First-principles data

a collision-limit estimate on CCSD(T)//PBE0-D3(BJ) gives the gas-phase reaction MnCp(CO)2(NCMe) → MnCp(CO)(NCMe) + CO (NCMe: acetonitrile) (remark: not checked against measurements) a log10 of the upper limit to the high-pressure-limit rate constant (s⁻¹) at 200 °C of -0.7, a log10 of the upper limit to the high-pressure-limit rate constant (s⁻¹) at 300 °C of 2.9 and a log10 of the upper limit to the high-pressure-limit rate constant (s⁻¹) at 400 °C of 5.3.